Computed values

crystal, symmetry, theory, remark, energy of mixing from LiN3 and NaN3 in the C2/m structure [meV/atom]
monoclinic NaLiN6, P2/m, B3LYP, doubtful: it includes the strain energy of another functional's geometry, 13.21
Na3LiN12, C2/m, r2SCAN+D3(BJ), doubtful: it includes the strain energy of another functional's geometry, 9.465